crystal & space group & case & theory & result \\
\hline
Ni4CuCa3Sr3O15 & R3 & - & r2SCAN & B_0 117 GPa \\
Ga4BeLiAs5 & I-4 & - & r2SCAN & rigidity modulus 51 GPa; Young's modulus 123 GPa \\
Ni6NbZr & Pmm2 & (001) slab, spin-restricted & PBEsol & surface energy γ 2.35 J m-2 \\
In26Zr & I4/mmm & (301) slab & PBEsol & WF 4.00 eV \\
Mg4S3O16Se & P-4m2 & (100) slab & r2SCAN & surface energy γ 0.36 J m-2 \\
NiWN2 & P63/mmc & (11-24) surface & r2SCAN & WF 4.56 eV \\
W8Zn7Sr16BaO48 & P-1 & (100) slab & r2SCAN & surface energy γ 1.03 J m-2 \\
Nb3AuY12O28 & P2 & (101) slab & r2SCAN & surface energy γ 1.00 J m-2 \\
MgMo2Si2 & P4/mbm & (310) surface & r2SCAN & surface energy γ 2.21 J m-2 \\
SnIn2CdP4 & I-4 & - & r2SCAN+rVV10 & rigidity modulus 32 GPa; Young's modulus 84 GPa \\
LiNiVO4 (lithium nickel vanadate) & P2/c & - & r2SCAN+U & formation energy per atom -2.13 eV per atom \\
Al2Fe3 & Pmmm & - & r2SCAN & net magnetic moment μ 1.33 μ_B/atom \\
BaSe3S4 & P-1 & - & r2SCAN+rVV10 & B_0 25 GPa \\
Al5Si4C4N5 & P3m1 & (11-20) slab, against: TiO2 & r2SCAN+rVV10 & ionisation energy I at the semilocal level 4.56 eV; semilocal EA 4.09 eV \\
BeSiP2 & I-42d & - & an optimally tuned hybrid & calculated energy band gap 2.01 eV \\
Ni2AcAs2 & Pnma & - & PBEsol & crystal density 9.04 g/cc; formation energy ΔE_cp relative to the most competing phases 10 meV atom⁻¹; Fermi-level density of states 0.44 per eV per atom \\
Sr3BeO4 & R-3c & - & r2SCAN & net magnetic moment μ 0.00 μ_B/atom \\
NiCoMnGe & P4/nmm & (112) slab, slab: large & RPBE & DFT-RPBE adsorption energy E_ads of C 1.57 eV; DFT-RPBE adsorption energy E_ads of O -0.37 eV; ΔE_C* − ΔE_O* (RPBE) 1.94 eV \\
Ruddlesden-Popper Sr2SnO4 & I4/mmm & - & r2SCAN & net magnetic moment μ 0.00 μ_B/atom \\
Mg2Rb3ICl6 & I4/mmm & - & HSE06 & calculated smallest direct gap 4.95 eV \\
AlFe2W8 & I4/mmm & - & r2SCAN & rigidity modulus 133 GPa; Young's modulus 340 GPa \\
Sn9Cd11Li18SbHS39 & P1 & - & r2SCAN & B_0 37 GPa \\
AgSnF6 & P-1 & - & r2SCAN & B_0 23 GPa \\
InAl3P4 & Pmn21 & (010) surface & r2SCAN & surface energy γ 0.82 J m-2 \\